First-principles data

- initially bare α-Al2O3(0001), after replacing 0.7 O per nm² by 2 Cl each, reaction O(surface) + 2 HCl(g) → 2 Cl(surface) + H2O(g), 1.37 nm² cell: r²SCAN+rVV10 (remark: not checked against measurements) mean ΔE$_{rxn}$ from zero up to this coverage -1.67 eV
- Mo (110), bare, reaction Hthd → C11H19O2* + H* (by C-H scission; Hthd = 2,2,6,6-tetramethyl-3,5-heptanedione (enol)), 1.54 nm² cell: r²SCAN+rVV10 (remark: not checked against measurements) reaction energy from the separated reactants to the adsorbed products, with the surface annealed -3.47 eV
- TiSi2 (space group Fddd), F migration by the interstitial mechanism, with a the shortest axis and c the longest: DFT-r2SCAN (remark: not checked against measurements; by separate channels that join only at a higher energy) activation energy for migration in the (010) plane neglecting zero-point energy 0.33 eV, ZPE-corrected diffusion barrier in the (010) plane 0.33 eV
- the gas-phase ion-pair formation e⁻ + HfClBr3 → HfBr3⁺ + Cl⁻ + e⁻: CCSD(T)//ωB97X-D3(BJ) (remark: not checked against measurements) E$_{th}$ (thermochemical, 0 K) 9.27 eV
- Ir(111)-(2×2) with 0.25 ML of O in fcc sites, C atom (in CHO; bonded to H and O, and to O of the surface) of reacted HCHO (split into CHO (on Ir and O) and H (on Ir)), coverage 0.98 per nm²: r²SCAN+rVV10 (remark: other products may be lower) d(C–H) 1.10 Å, d(C–O) 1.26 Å, r(C_ads–O_surf) 1.26 Å, perpendicular height above the outermost heavy atom of the adsorbate-free substrate 1.4 Å
- the gas-phase reaction Li(MeCp) → Li + MeCp: a collision-limit estimate on PBE0-D3(BJ) (remark: not checked against measurements) log10 of the upper limit to the high-pressure-limit rate constant (s⁻¹) at 200 °C -19.0, log10 of the upper limit to the high-pressure-limit rate constant (s⁻¹) at 300 °C -12.7, log10 of the upper limit to the high-pressure-limit rate constant (s⁻¹) at 400 °C -8.2
- aqueous cleavage of the Ge-N bond of Ge(OH)3-NHGeH3 (a cluster model of germanium oxynitride) by F⁻, 3 further explicit waters, etchant at 1 mol/L, associative path: r²SCAN-D4/SMD//B3LYP-D4 (remark: this method missed its lab check) Gibbs free energy barrier at 25 °C (largest rise from the reactants or any preceding minimum) 32.3 kJ/mol, log10 of the Eyring rate constant per bond (s⁻¹) at 25 °C and 1 M etchant 7.1
- octafluorocyclobutane adsorbed on fluorinated monoclinic HfO2(-111), with 18.3 F per nm², coverage 0.76 per nm², intact: r²SCAN+rVV10 (remark: not checked against measurements; the surface is metastable, as it has a lower form) adsorption energy E$_{ads}$ (negative = exothermic) -0.50 eV
- amorphous Ga-Zn-O with Ga:Zn = 1:5, O atom (bonded to 1 Ga and 3 Zn; 2.97 Å from the defect) at interstitial H (charge +1; as a hydroxyl; nearest metals Zn at 2.4 Å, Zn at 2.6 Å, Zn at 2.6 Å, Zn at 3.0 Å and Ga at 3.0 Å): LAK on r²SCAN geometries (remark: such values missed their lab check; a learned potential made the glass) ¹⁷O QCC (C_Q) -1.82 MHz
- the gas-phase dissociation MgEtCl⁻ → MgCl + C2H5⁻: ωB97M-V//ωB97X-D3(BJ) (remark: not checked against measurements) dissociation energy D_0 3.17 eV
- gas-phase W(OH)₂⁺ production via e⁻ + W(OH)₃ → W(OH)₂⁺ + OH + 2e⁻: r²SCAN-D4//ωB97X-D3(BJ) (remark: not checked against measurements; a ground state's spin is unsure) E$_{th}$ (thermochemical, 0 K) 11.23 eV
- m-zirconia, $\mathrm{Ru_{i}}$, in the lowest form on its migration path: DFT-HSE06 (remark: a rival form or path lies close; not checked against measurements) relaxation volume of the defect with charge +4, electron chemical potential at the VBM 12.4 Å^3, relaxation volume (charge state +4, electron reservoir at the CBM) 10.1 Å^3